DFT results

Compound  Case  Theory  Remark  Fermi level, counted upwards from the conduction band minimum, at which the ion takes two electrons and parts into a neutral O vacancy and a distant ion (charge +1) [eV]
a-InGaZnO (In:Ga:Zn = 3:1:1) with one O atom replaced by Cl  at an O site originally bonded to Ga at 1.83 Å, In at 2.07 Å, In at 2.20 Å  HSE06 (relaxed in HSE06)  a learned potential made the glass; not checked against measurements; one site in one model; includes a lasting rearrangement of the glass  0.85
F on O's site in amorphous In-Ga oxide (In:Ga = 1:2)  at an O site originally bonded to Ga at 1.90 Å, Ga at 1.90 Å, Ga at 1.97 Å, In at 2.54 Å  HSE  a learned potential made the glass; not checked against measurements; one site in one model  0.45
F_O in amorphous In-Ga oxide (In:Ga = 1:5)  at an O site originally bonded to Ga at 1.85 Å, Ga at 1.85 Å, Ga at 1.89 Å  DD-PBE0  a learned potential made the glass; not checked against measurements; one site in one model; includes a lasting rearrangement of the glass  -0.20
F on O's site in amorphous In-Ga-Zn oxide (In:Ga:Zn = 4:1:1)  at an O site originally bonded to Ga at 1.85 Å, Ga at 1.87 Å, In at 2.13 Å  HSE06 (relaxed in HSE06)  a learned potential made the glass; not checked against measurements; one site in one model  0.83